Computed values

Task: estimate the ωB97M-V//ωB97X-D3(BJ) result for the gas-phase dissociative ionization e⁻ + Mo(CO)2 → Mo(CO)⁺ + CO + 2 e⁻ (remark: not checked against measurements; a ground state's spin is unsure).
Answer: thermochemical threshold at 0 K 7.72 eV

Task: estimate the ωB97M-V/SMD//B3LYP-D4 result for the aqueous cleavage of the Si-N bond of SiF2-NH in the ring SiF2NH(SiH2NH)2 (a cluster model of silicon nitride) by F⁻ (3 extra explicit H2O, [etchant] = 1 M, associative alternative to the lowest pathway found) (remark: this method missed its lab check; ωB97M-V's Si-N barriers are far below those from measured etch rates).
Answer: activation free energy at 25 °C (largest rise from the reactants or any earlier minimum) 71.8 kJ/mol

Task: estimate the HSE06 hybrid DFT result for Sn on Si's site next to interstitial H in diamond cubic Si in Fd-3m (charge 0, spin 1/2, about C3v symmetry, nucleus: Si with 4 Si at 2.34 to 2.36 Å and 1 H at 2.69 Å, 3.84 Å from the atom with the most spin, mean of 3 alike) (remark: this charge is never the stable one; sensitive to the k-mesh).
Answer: spin-up minus spin-down electron count in the atom's Voronoi cell 0.038 electrons, s-orbital spin population in the atom's PAW sphere 0.004 electrons, p-projected spin magnetization within the atom's PAW sphere 0.015 electrons and d contribution to the site's PAW-sphere spin magnetisation 0.001 electrons

Task: estimate the transition-state theory on r2SCAN+rVV10 result for the reaction Hf(NMe2)4 → Hf(NMe2)3* + NMe2* (Hf(NMe2)4 = tetrakis(dimethylamido)hafnium) on bare Pt(111) slab (supercell area 1.07 nm², p_gas = 10 Pa) (remark: this method missed its lab check on sticking probabilities; a higher saddle may lie on the way; crowded by its periodic images; its electronic state is in doubt; the product can fall back, so it assumes a further step that takes 1 s; with estimated vibrations).
Answer: common logarithm of the net per-site reaction rate in s⁻¹ at 150 °C, competition from other reactions ignored -3.6, common logarithm of the net per-site reaction rate in s⁻¹ at 250 °C, competition from other reactions ignored -2.7, common logarithm of the net per-site reaction rate in s⁻¹ at 350 °C, competition from other reactions ignored -2.0 and common logarithm of the net per-site reaction rate in s⁻¹ at 450 °C, competition from other reactions ignored -1.5